First-principles data

crystal & space group & theory & formation energy from the elements [eV/atom] & expt. \\
\hline
Sc8RuAg2 & C2/m, #12 & DFT-r2SCAN & -0.3 & - \\
double perovskite La2MgSnO6 & - & PBE0 & -2.9 & - \\
TiN (titanium nitride) & - & DFT-r2SCAN & -1.9 & formation enthalpy = -337.9 kJ/mol (fcc metal lattice, 298 K) \\
MgFeTi4O10 & Amm2, #38 & r2SCAN+U & -3.1 & - \\
ScAsS & P4/nmm, #129 & r2SCAN+rVV10 & -1.6 & - \\
BaCu3O4 & Cmmm, #65 & r2SCAN+U & -1.4 & - \\
SrLa4Te5 & I4/mmm, #139 & r2SCAN+rVV10 & -1.9 & - \\
Sr6GaN5 & P63/mcm, #193 & r2SCAN+rVV10 & -0.8 & - \\
CsNbOBr4 & C2 & DFT-HSE06 & -1.6 & - \\
CdAsP & I212121, #24 & HSEsol & -0.1 & - \\
pyrite-type CdS2 & - & DFT-r2SCAN & -0.5 & - \\
Re2Tc & R-3m, #166 & DFT-r2SCAN & 0.0 & - \\
Ti3Pd4 & R-3, #148 & DFT-r2SCAN & -0.6 & - \\
chalcopyrite ZnSnP2 & I-42d & HSEsol & -0.2 & formation enthalpy = -86.6 kJ/mol \\
ordered ScSe0.5S0.5 & R3m, #160 & DFT-r2SCAN & -2.0 & - \\
Li2US3 & C2/m & DFT-r2SCAN & -1.7 & - \\
Sc10Tl3Sb3 & P-62m & DFT-r2SCAN & -0.7 & - \\
AgHgSeF & Pmma, #51 & DFT-r2SCAN & -0.7 & - \\
Sn3S2Br2 & C2/m, #12 & optB86b-vdW & -0.6 & - \\
Ca6Pd2Ag & P-31m, #162 & DFT-r2SCAN & -0.3 & - \\
Ca2AlGe3 & Pnma, #62 & DFT-r2SCAN & -0.6 & - \\
BaCu & P63/mmc, #194 & rev-vdW-DF2 & -0.1 & - \\
AlSiTe & R-3m, #166 & DFT-r2SCAN & -0.3 & - \\
SrCaTi2Ge2O10 & P21 & r2SCAN+rVV10 & -2.9 & - \\